{"compound": "VS₂", "space_group": "R-3m", "method": "r2SCAN+rVV10", "remark": "not the ground state; doubtful", "density ρ [g/cm^3]": 3.407, "nearest-neighbor distance averaged over all atoms [Å]": 2.339, "unit-cell edge length a [Å]": 3.177, "lattice constant c [Å]": 19.25, "average V-site bond length (6 nearest neighbors) [Å]": 2.339}
{"compound": "Ba₄Hf₃O₁₀", "space_group": "I4/mmm", "method": "LAK", "electron effective mass [m_e]": 1.26}